Calculated properties

A substitutional P impurity at the O site in Cd1 O6 Rb2 Se2 (R-3m) (1 of 24 replaced) was studied in r²SCAN, where its net magnetic moment of the simulation cell (spin only) equals 1 μB and its maximum local spin moment equals 0.435 μB.
Cl substituting for O (site 2 of 2) in NaFeO2 (Pc) (1 in 16) was studied in LDA (remark: doubtful: the moment doesn't fit the electron count, so bands are partly filled on this k-mesh), where its net magnetic moment of the simulation cell (spin only) equals 0.854 μB and its maximum local spin moment equals 3.534 μB.
A substitutional Pd impurity at the Ca site in davemaoite (calcium metasilicate) (Pm-3m) (1 of 8 replaced) was studied in HSE, where its net magnetic moment of the simulation cell (spin only) equals 2 μB and its maximum local spin moment equals 1.532 μB.
Ga substituting for Si in Sr3Fe3Si2NbO14 (P321) (1 in 6) was studied in r2SCAN0 (remark: not the ground state), where its net magnetic moment of the simulation cell (spin only) equals 44 μB and its maximum local spin moment equals 4.235 μB.
A neutral O vacancy (4-fold site) in Ba1 Mn1 O8 S2 (R-3) (supercell of 36 atoms) was studied in r²SCAN, where its net magnetic moment of the simulation cell (spin only) equals 15 μB and its maximum local spin moment equals 4.443 μB.
A neutral P vacancy (site 2 of 3) in As2 Ga6 P3 Sb1 (Pm) (supercell of 24 atoms) was studied in TASK (remark: doubtful), where its net magnetic moment of the simulation cell (spin only) equals 0.333 μB and its maximum local spin moment equals 0.044 μB.
A neutral As vacancy (4-fold site) in KMg2Cd2As3 (R-3m) (32-atom cell) was studied in TASK (remark: doubtful: the moment doesn't fit the electron count, so bands are partly filled on this k-mesh), where its net magnetic moment of the simulation cell (spin only) equals 0.780 μB and its maximum local spin moment equals 0.069 μB.
Within TASK, a neutral N vacancy in C6 Co1 Cs2 Li1 N6 (Fm-3m) (supercell of 32 atoms) is found to have a net magnetic moment of the simulation cell (spin only) of 1.002 μB and a maximum local spin moment of 0.533 μB.
Within r2SCAN+rVV10, a substitutional Zr impurity at the Cu site in Ba1 Cu2 O2 (I41/amd) (1 of 12 replaced) is found to have a net magnetic moment of the simulation cell (spin only) of 1 μB and a maximum local spin moment of 0.182 μB.
Within optB86b-vdW, a substitutional Bi impurity at the Se site (site 2 of 4) in silicon diselenide (P21/c) (1 of 16 replaced) is found to have a net magnetic moment of the simulation cell (spin only) of 1 μB and a maximum local spin moment of 0.474 μB.
A substitutional Au impurity at the Cd site (site 1 of 2) in Be1 Cd3 Te4 (I-42m) (1 of 15 replaced) was studied in r2SCANh (remark: doubtful), where its net magnetic moment of the simulation cell (spin only) equals 1 μB.
A neutral Al vacancy in Al1 N4 Sc2 Y1 (R-3m) (supercell of 32 atoms) was studied in TASK (remark: doubtful: the moment doesn't fit the electron count, so bands are partly filled on this k-mesh), where its net magnetic moment of the simulation cell (spin only) equals 2.719 μB and its maximum local spin moment equals 0.169 μB.
Within WC, a substitutional Au impurity at the Sn site in columbite-type tin dioxide (25% Au substitution) (remark: doubtful: the moment doesn't fit the electron count, so bands are partly filled on this k-mesh) is found to have a net magnetic moment of the simulation cell (spin only) of 0.718 μB and a maximum local spin moment of 0.273 μB.
A substitutional Ru impurity at the W site in 2H-tungsten ditelluride (25% Ru substitution) was studied in HSE (remark: doubtful), where its net magnetic moment of the simulation cell (spin only) equals 0.496 μB and its maximum local spin moment equals 0.405 μB.
Within GGA-PBEsol, a substitutional Sb impurity at the Zn site in Hf1 O4 Zn2 (C2/m) (1 of 10 replaced) is found to have a net magnetic moment of the simulation cell (spin only) of 1 μB and a maximum local spin moment of 0.134 μB.
Within GGA-PBEsol, a substitutional Ba impurity at the Rb site in Rb1 S1 Tl1 (R3m) (1 of 12 replaced) (remark: doubtful: the moment doesn't fit the electron count, so bands are partly filled on this k-mesh) is found to have a net magnetic moment of the simulation cell (spin only) of 0.750 μB and a maximum local spin moment of 0.044 μB.